Simulation summary

[SevenNet-l3i5 (machine-learned potential)] ordered Sc₀.₆In₀.₄N (space group C2/m): shear modulus (VRH average) = 93.37 GPa, E_Hill = 239.0 GPa
[PET-OMAD-S (machine-learned potential)] HfSnGe₂Si₂N₈ (space group P1): shear modulus (VRH average) = 80.22 GPa, E_Hill = 205.5 GPa, highest Γ-point phonon frequency of the simulation cell = 907.9 cm^-1, formation energy referenced to the Cc phases of SnGeSiN₄ and HfGeSiN₄ = 14.42 meV/atom, polycrystalline Poisson's ratio ν (Hill average) = 0.281, longitudinal acoustic velocity (polycrystalline average) = 6.509 km/s
[MACE-MPA-0 (machine-learned potential)] RuCoNi (space group P3m1): shear modulus (VRH average) = 124.5 GPa, E_Hill = 315.9 GPa, elastic modulus C11 = 435.1 GPa, elastic modulus C12 = 163.1 GPa, elastic modulus C13 = 117.4 GPa, elastic modulus C33 = 394.5 GPa
[PBEsol] Zn₅S₃SeTe (space group Imm2): shear modulus (VRH average) = 29.56 GPa, E_Hill = 77.08 GPa, polycrystalline Poisson's ratio ν (Hill average) = 0.304, longitudinal acoustic velocity (polycrystalline average) = 4.641 km/s, polycrystalline transverse sound velocity = 2.463 km/s
[PET-MAD-S 1.6 (machine-learned potential)] CsKPt₄Se₆ (space group R3m): shear modulus (VRH average) = 13.63 GPa, E_Hill = 34.51 GPa, highest Γ-point phonon frequency of the simulation cell = 218.4 cm^-1, formation energy referenced to the R-3m phases of CsPt₂Se₃ and KPt₂Se₃ = 6.208 meV/atom, polycrystalline Poisson's ratio ν (Hill average) = 0.267, longitudinal acoustic velocity (polycrystalline average) = 2.446 km/s
[PET-OMat-S+D3(BJ) (machine-learned potential)] ordered K₂Se₀.₂₅S₀.₇₅ (space group Pm-3m): shear modulus (VRH average) = 8.58 GPa, E_Hill = 22.35 GPa, highest Γ-point phonon frequency of the simulation cell = 180.2 cm^-1, formation energy referenced to the Fm-3m phases of K₂Se and K₂S = 2.182 meV/atom, polycrystalline Poisson's ratio ν (Hill average) = 0.302, longitudinal acoustic velocity (polycrystalline average) = 3.897 km/s
[PBEsol] Na₄Ag₄SeSTe₂ (space group I4mm): shear modulus (VRH average) = 15.73 GPa, E_Hill = 41.47 GPa, highest Γ-point phonon frequency of the simulation cell = 196.3 cm^-1, formation energy referenced to the P4mm phases of Na₂Ag₂SeTe and Na₂Ag₂STe = 0.575 meV/atom, polycrystalline Poisson's ratio ν (Hill average) = 0.318, longitudinal acoustic velocity (polycrystalline average) = 3.285 km/s
[PBEsol] Cd₂HgF₆ (space group Immm): shear modulus (VRH average) = 25.78 GPa, E_Hill = 71.55 GPa, polycrystalline Poisson's ratio ν (Hill average) = 0.388, longitudinal acoustic velocity (polycrystalline average) = 4.357 km/s, polycrystalline transverse sound velocity = 1.867 km/s